Calculated properties

Formula; Space group; System; Theory; Shortest Br-Rh interatomic distance [Å]; Shortest Br-Al interatomic distance [Å]; d(Br–V_Al) with the vacancy at the nearest ideal Al site [Å]
cubic RhAl; Pm-3m; V_Al–Br complex, Br with 8 Rh and 6 Al neighbors; r2SCAN; 2.70; 3.00; 0.00